Computed values

When a neutral lanthanum monovacancy in tetragonal GeIr4La2Si3 (P-4m2, tetragonal) (30 atoms per supercell) is calculated with DFT-r2SCAN, the mean radial displacement of the defect's first coordination shell (positive outward) is -0.033 angstrom and the greatest distance moved by any host atom is 0.098 angstrom. When a neutral zinc monovacancy (site 1 of 2) in monoclinic Cd2HgS5Zn2 (Cm, monoclinic) (30 atoms per supercell) is calculated with DFT-r2SCAN, the mean radial displacement of the defect's first coordination shell (positive outward) is -0.014 angstrom and the greatest distance moved by any host atom is 0.162 angstrom. We ran DFT-r2SCAN on a neutral thallium antisite on the zirconium site in orthorhombic CdF7TlZr (Cmcm, orthorhombic) (40 atoms per supercell) and found that its mean radial displacement of the defect's first coordination shell (positive outward) is 0.142 angstrom and its greatest distance moved by any host atom is 0.382 angstrom. When a neutral indium monovacancy in orthorhombic Ca5InSi2 (Fmmm, orthorhombic) (32 atoms per supercell) is calculated with DFT-r2SCAN, the mean radial displacement of the defect's first coordination shell (positive outward) is 0.062 angstrom and the greatest distance moved by any host atom is 0.119 angstrom. When a neutral tellurium monovacancy (site 1 of 4) in monoclinic Ge4STe3 (Cm, monoclinic) (32 atoms per supercell) is calculated with DFT-HSE06, the mean radial displacement of the defect's first coordination shell (positive outward) is -0.349 angstrom and the greatest distance moved by any host atom is 1.820 angstrom. When a neutral tungsten monovacancy in rhombohedral C5Hf2Ta2W (R-3m, rhombohedral) (40 atoms per supercell) is calculated with DFT-r2SCAN, the mean radial displacement of the defect's first coordination shell (positive outward) is 0.035 angstrom and the greatest distance moved by any host atom is 0.095 angstrom. We ran DFT-r2SCAN on a neutral molybdenum antisite on the niobium site in tetragonal Mo2NbW5 (I4/mmm, tetragonal) (32 atoms per supercell) and found that its mean radial displacement of the defect's first coordination shell (positive outward) is -0.019 angstrom and its greatest distance moved by any host atom is 0.019 angstrom. When a neutral phosphorus monovacancy (next to 6 Ru and 3 Zr) in trigonal ZrRuP (zirconium ruthenium phosphide) (P31m, trigonal) (27 atoms per supercell) is calculated with DFT-r2SCAN, the mean radial displacement of the defect's first coordination shell (positive outward) is -0.036 angstrom and the greatest distance moved by any host atom is 0.471 angstrom.